HfRhBi [F-43m]
functional: r2SCAN
remark: without LO-TO splitting
top zone-centre optical mode: 185 cm⁻¹

Sr7Zr(BO3)6 [R-3, rhombohedral]
functional: r2SCAN
remark: without LO-TO splitting
top zone-centre optical mode: 1368 cm⁻¹

LaYCu2O4 [P-3m1, trigonal]
functional: r2SCAN
remark: without LO-TO splitting
top zone-centre optical mode: 720 cm⁻¹

Fe2InSnO6 [P1, triclinic]
functional: r2SCAN+U
remark: without LO-TO splitting
top zone-centre optical mode: 649 cm⁻¹